Computed values

Calculations on CoPtAgAl in F-43m with PET-OMat-S (machine-learned potential) yield an E_form of -0.19 eV/atom.
Calculations on Zr4Al2CN in P-31m with PET-OMat-S (machine-learned potential) yield an E_form of -0.93 eV/atom.
Calculations on CsMgCl3 in R-3m with MACE-MPA-0 (machine-learned potential) yield an E_form of -2.07 eV/atom.
Calculations on ZrSi3O8 in Immm with PBEsol yield an E_form of -2.81 eV/atom.
Calculations on Sb4N3F3 in C2/m with PBEsol yield an E_form of -0.58 eV/atom.
Calculations on CuGe2ZrO5 in P3m1 with LDA yield an E_form of -1.68 eV/atom.
With r²SCAN, we obtain for Y2TaNbO8 in C2 (remark: doubtful: it includes the strain energy of another functional's geometry) an E_form of -3.51 eV/atom.
Calculations on ZrTiN2 in R-3m with PBE (remark: doubtful: it includes the strain energy of another functional's geometry) yield an E_form of -1.74 eV/atom.
Calculations on Nd2Ni5Pb in Cmcm with PBE yield an E_form of -0.18 eV/atom.
Calculations on BaNiSTe in Pmm2 with PBEsol yield an E_form of -1.02 eV/atom.
Calculations on HfTiSi4 in F222 with PBEsol yield an E_form of -0.61 eV/atom.
Calculations on ScGeBi3Se7 in P3m1 with rev-vdW-DF2 yield an E_form of -0.62 eV/atom.
Calculations on Cr3ReSi4 in R3 with PBEsol yield an E_form of -0.37 eV/atom.
With SevenNet-0 (machine-learned potential), we obtain for HgRuP2 in R3m an E_form of 0.01 eV/atom.
With LDA, we obtain for TaVS5 in Cmmm (remark: doubtful: it includes the strain energy of another functional's geometry) an E_form of -0.45 eV/atom.
With rSCAN, we obtain for SnCO4 in Cc (remark: doubtful: it includes the strain energy of another functional's geometry) an E_form of -1.35 eV/atom.